Calculated properties

At the DFT-r2SCAN level, rhombohedral Pt2MnB (R3m) shows a volume of 13 A^3/atom.

At the r2SCAN+rVV10 level, tetragonal Zn2OTe (P4_12_12) shows a total magnetic moment per atom of 0.0 μB per atom.

At the DFT-r2SCAN level, Mn3FeB16 (P2/m) shows a maximum magnetic moment on an individual atom of 0.72 Bohr magnetons, a modulus of the electron spin polarization P(E_F) of 15 % and an E(lowest non-FM order) − E(FM) of -14 meV per magnetic atom.

According to r2SCAN+U+rVV10, an orthorhombic MnZnGeO4(201) slab (Pnma) has a γ_surf of 1.1 J/m^2.

At the DFT-r2SCAN level, cubic RuCo2Mg3 (Fd-3m) shows a bulk modulus of 85 GPa.

At the DFT-HSE06 level, cubic HfO2 shows a calculated smallest direct band-gap energy E_g,dir of 5.41 eV. Experiment gives HfO2 (phase not stated) a smallest direct gap of 5.9 eV.

At the DFT-r2SCAN level, orthorhombic Ru2PdO5 (Pmn2_1) shows a maximum magnetic moment on an individual atom of 0.88 Bohr magnetons, a μ_0M of 0.00 T and a modulus of the electron spin polarization P(E_F) of 0.00 %.

At the r2SCAN+U level, monoclinic TiPdCoO6 (P2/c) shows a calculated smallest direct band-gap energy E_g,dir of 1.08 eV.

At the PBEsol+DMFT at 600 K with a fixed double counting, paramagnetic level, cubic RuMnZr4O (F-43m) (double counting: fixed, bands: pbesol, kelvin: 600) shows a PM-state E_gap (DMFT) of 0.0 eV, a m*/m_DFT from DMFT of 1.71, a Sommerfeld coefficient γ per formula unit from DMFT of 16.9 mJ/(mol K²), a local magnetic moment at long times in dynamical mean-field theory of 1.50 Bohr magnetons and a DMFT instantaneous local magnetic moment of 2.61 Bohr magnetons.

According to DFT-r2SCAN, cubic Rh4Fe3Sc (Im-3m) has a ΔH_f of -0.4 eV/atom.

At the DFT-r2SCAN level, orthorhombic VBiO4 (Ama2) shows a ΔH_f of -2.0 eV/atom.

At the DFT-r2SCAN level, the (20-21) surface of NaSrP (P-62m) shows a γ_surf of 0.8 J/m^2.